{"compound": "Sn2OS", "space_group": "P4/nmm", "method": "HSE06+D3", "energy above the convex hull of competing phases [meV atom⁻¹]": 103}